Within DFT-r2SCAN, trigonal IrGe<sub>4</sub> (#152) (under biaxial strain of -3% in the (0001) plane) is found to have a volume per atom of 17 Å3/atom.

Within DFT-PBEsol, hexagonal Ti<sub>6</sub>AlPb (#187) is found to have a volume per atom of 17 Å3/atom.

Within rVV10, tetragonal carbon tetrachloride (#121) is found to have a volume per atom of 24 Å3/atom.

monoclinic Cu<sub>2</sub>SiS<sub>3</sub> (#9) (under biaxial strain of +3% in the (001) plane) was studied in PET-OMat-S+D3(BJ) (machine-learned potential), where its volume per atom equals 18 Å3/atom.

tetragonal Cs<sub>2</sub>TeO<sub>2</sub>F<sub>4</sub> (#139) was studied in DFT-HSE06, where its volume per atom equals 22 Å3/atom.

Within DFT-PBEsol, monoclinic CdHgZn<sub>2</sub>S<sub>3</sub>Se (#8) is found to have a volume per atom of 23 Å3/atom.

Within DFT-r2SCAN, monoclinic CaRu<sub>2</sub>S<sub>5</sub>O (#8) (uniaxial [100] strain of +1%) is found to have a volume per atom of 17 Å3/atom.

trigonal manganese(II) perrhenate (#164) (under biaxial strain of +1% in the (0001) plane) was studied in rVV10 (remark: not the ground state), where its volume per atom equals 16 Å3/atom.